Task: estimate the r2SCAN+rVV10 result for Ga2Ca2Se2S3 (space group P-3m1).
Answer: elastic shear modulus 21.4 GPa, E 54.4 GPa, Poisson's coefficient ν 0.27, mass density 3.64 g cm⁻³, bulk modulus −V(∂P/∂V) 37.4 GPa and universal elastic anisotropy (A_U) 0.73

Task: estimate the r2SCAN result for PdLa2Si (space group Amm2).
Answer: elastic shear modulus 20.3 GPa, E 54.5 GPa, Poisson's coefficient ν 0.34, mass density 6.51 g cm⁻³, bulk modulus −V(∂P/∂V) 53.9 GPa and universal elastic anisotropy (A_U) 1.3